Calculated properties

r2SCAN+rVV10 gives the CuZnTe2(1 1 0) surface (space group I-42d, #122) a surface energy of 0.53 J/m².
r2SCAN predicts that the In2SnSe(1 0 0) surface (space group I-42d, #122) has a surface energy of 0.47 J/m².
r2SCAN predicts that the ordered ZnSe0.75S0.25(1 1 0) surface (space group I-42m, #121) has a surface energy of 0.45 J/m².
r2SCAN+rVV10 predicts that the BiInTe(2 0 1) surface (space group Pnma, #62) (remark: may be polar) has a surface energy of 0.50 J/m².
r2SCAN predicts that the (211) surface of Mn2Al3 (space group P4132) has a surface energy of 1.56 J/m².
r2SCAN gives the delta-Ni2Al3(11-20) surface (nonmagnetic calculation) a surface energy of 1.88 J/m².
r2SCAN+rVV10 predicts that the protactinium pentachloride(1 1 -2) surface (space group C2/c, #15) has a surface energy of 0.16 J/m².
r2SCAN gives the perovskite yttrium scandate(1 0 0) surface a surface energy of 1.50 J/m².
PBEsol gives the A15 Ti3Ir(2 1 1) surface a surface energy of 2.26 J/m².
r2SCAN gives the NdNb2O6F(1 1 2) surface (space group Imma, #74) a surface energy of 0.92 J/m².
r2SCAN predicts that the NaInSn2(0 0 1) surface (space group P2_12_12_1, #19) has a surface energy of 0.42 J/m².
r2SCAN gives the rubidium disulfide(11-20) surface (space group P-62m, #189) (remark: may be polar) a surface energy of 0.33 J/m².
r2SCAN predicts that the KLiBeF4(10-11) surface (space group P6_3, #173) has a surface energy of 0.50 J/m².
r2SCAN predicts that the fluorite-type PtIn2(2 1 1) surface has a surface energy of 1.09 J/m².
r2SCAN predicts that the ramsdellite titanium dioxide(0 0 1) surface (space group Pnma, #62) has a surface energy of 0.59 J/m². Experimentally, TiO2 (rutile, P42/mnm) has a mean surface energy of 2.2 J/m² (surface enthalpy).
r2SCAN+rVV10 gives the zinc-blende gallium arsenide(1 1 0) surface a surface energy of 0.86 J/m². Experiment gives the (110) surface of GaAs (F-43m) a surface energy of 0.73 J/m² (single crystal, (110) face, indentation bend fracture).
r2SCAN predicts that the (001) surface of GdGaSn2 (space group Cmcm) has a surface energy of 0.76 J/m².
r2SCAN predicts that the Ta4MoFe(1 1 0) surface (space group P4/mmm, #123) has a surface energy of 2.79 J/m².
r2SCAN predicts that the Ba2Ru2O7(3 3 1) surface (space group Fd-3m, #227) has a surface energy of 0.43 J/m².
r2SCAN+rVV10 gives the TlSeS(0 0 1) surface (space group C2, #5) (remark: perhaps lowered by a distortion) a surface energy of 0.23 J/m².
r2SCAN+rVV10 gives the (103) surface of Al2SiSe (space group I-42d) a surface energy of 1.00 J/m².
r2SCAN gives the gamma2-Cr5Al8(02-21) surface a surface energy of 1.61 J/m².
r2SCAN+rVV10 predicts that the Li2SrSnTe4(1 1 0) surface (space group I-42m, #121) has a surface energy of 0.41 J/m².
r2SCAN gives the Li3BP2O8(0 1 0) surface (space group P-1, #2) a surface energy of 0.51 J/m².
r2SCAN gives the (110) surface of Co2FeSi (space group Fm-3m) a surface energy of 2.32 J/m².
r2SCAN+rVV10 gives the (10-10) surface of AsF5 (space group P63/mmc) a surface energy of 0.10 J/m².
r2SCAN predicts that the V2PdN(0001) surface (space group P6_3/mmc, #194) has a surface energy of 2.08 J/m².
r2SCAN predicts that the (10-11) surface of MgBe2N2 (space group P-3m1) has a surface energy of 1.22 J/m².
r2SCAN gives the WFe2(1 0 3) surface (space group I4/mmm, #139) a surface energy of 3.03 J/m².
r2SCAN gives the ScHf4TaGe4(1 1 0) surface (space group P4/m, #83) a surface energy of 1.76 J/m².
r2SCAN predicts that the Si2BP(1 1 2) surface (space group I2_12_12_1, #24) (remark: may be polar) has a surface energy of 1.53 J/m².
r2SCAN predicts that the BaW2O6(1 1 -1) surface (space group C2/m, #12) has a surface energy of 0.50 J/m².